Task: estimate the PBEsol result for tetragonal SnRaNa2Se4 [I-42m].
Answer: V/N 30 Å3/atom

Q: What does HSE06 give for hexagonal Au5Mn [P-62m] (at p = 3 GPa)?
A: The V/N is 17 Å3/atom.

Task: estimate the r2SCAN result for Ga4AsSb3 [Pmm2].
Answer: V/N 27 Å3/atom

Q: What does r2SCAN give for Ga2Al2N3As [P3m1] (+2% biaxial strain in the (0001) plane)?
A: The V/N is 14 Å3/atom.